Computed values

otherwise Cl-covered Si(001)-2×1 with rebonded SB steps, reaction CH3* + H* → CH4(g) (recombinative desorption) at two neighbouring rebonded atoms at a step's foot (Si-CH3 and Ge-H), 4.73 nm² cell; rev-vdW-DF2//r2SCAN+rVV10 (remark: r2SCAN+rVV10 missed its lab check on barriers); activation energy: 2.41 eV; barrier for the back reaction of the adsorbed products: 1.00 eV
one In adatom on freestanding monolayer h-BN with a single V_B, in-plane lattice expanded by 2% biaxially; rev-vdW-DF2 on r2SCAN+rVV10 geometries (remark: not checked against measurements); permeation barrier across the sheet, referenced to the landing site: 0.84 eV